Computed values

Crystal	System	Method	Remark	Result
hydrolytic Si–Br bond cleavage by aqueous acid (H$_{3}$O⁺) in the Si(SiH$_{3}$)$_{3}$–Br cluster model of halogen-etched Si	2 further explicit waters, etchant at 1 mol/L, associative path	r²SCAN-D4/SMD//B3LYP-D4	this method missed its lab check; rough, as its top isn't a saddle; probably too high, as the hydronium must stay beside the bond	activation free energy at 25 °C (largest rise from the reactants or any earlier minimum) 85.7 kJ/mol; common logarithm of the transition-state theory (TST) rate per bond per second in 1 molar etchant at 25 °C -2.2
post-reactive complex in the gas-phase reaction of RuO(OH)$_{2}$F$_{2}$ with H$_{2}$O to give RuO(OH)$_{3}$F and HF	singlet	ωB97M-V//ωB97X-D3(BJ)	not checked against measurements	ΔH(298 K) relative to separated reactants -49.4 kJ/mol